{"formula": "Mo2AsS2", "sg": "P21/m", "xc": "MS-PBEl", "remark": "doubtful: it includes the strain energy of another functional's geometry", "formation energy from the elements [eV/atom]": -0.5}
{"formula": "tetragonal Nb2Cu intermetallic", "sg": "P4/nmm, tetragonal", "xc": "DFT-HSE06", "remark": "doubtful: it includes the strain energy of another functional's geometry", "formation energy from the elements [eV/atom]": 0.1}